Simulation summary

orthorhombic ordered Nb₀.₅Ta₀.₅W (Immm); PET-OMat-S (machine-learned potential); bulk modulus 233 GPa
hexagonal Fe₆MgGe₆ (P6/mmm), neutral germanium vacancy (site 2 of 3), supercell of 39 atoms; PBEsol; density of states within about 0.4 eV of the Fermi level 0.751 states/eV per atom; spin polarisation near the Fermi level -44.84 %; net spin moment of the cell 24.76 μB; largest spin moment on one atom 1.543 μB
tetragonal PtCoSr₂O₆ (I4/m), (100) surface, 10.5 Å slab; r2SCAN; magnetic moment 0.4 μB per atom
trigonal RuSc₆Te₂ (P31m), yttrium substituting for scandium (11-fold site), 1/18 substitution; PET-OMAD-S (machine-learned potential); substitution energy -0.1 eV
triclinic VS₂N₃Cl₂ (P1̄), phosphorus substituting for nitrogen (next to 1 S and 1 V), 16.7% P-doped; LDA; net spin moment of the cell 1.986 μB
monoclinic Zn₄Cd₂Mg₂Te₅Se₃ (Pm); PBEsol; formation energy -0.6 eV per atom
tetragonal ordered Sc₃In₀.₂₅Al₀.₇₅ (P4/mmm), germanium substituting for aluminum (site 2 of 2), 1/6 substitution; r2SCAN; lattice constant a 4.444 Å; lattice constant c 17.74 Å; mean distance from the doped site to its 12 nearest neighbours 3.104 Å; change in volume per atom -0.743 %
NP-SnPdLa, (001) surface, 7.9 Å slab; r2SCAN; work function 2.9 eV
triclinic AlGa₆InSb₈ (P1), neutral antimony vacancy (site 3 of 8), supercell of 32 atoms; TM; theoretical gap between filled and empty levels 0.000 eV
delafossite ScAgO2 (R-3m), (11-20) surface, 8.0 Å film; HSE06; mean distance to the nearest neighbour 2.034 Å; distance between the film's outermost nuclei 6.344 Å; shortest distance between two atoms 1.985 Å
monoclinic ZnSr₂NSb (P2₁/m), neutral strontium antisite on the zinc site, supercell of 30 atoms; PBEsol0; theoretical widest gap near the Fermi level 1.539 eV; theoretical gap between filled and empty levels 1.539 eV
tetragonal Cu₃Ag₄ (I4mm); HSE06 (remark: doubtful: it includes the strain energy of another functional's geometry); formation energy 0.1 eV per atom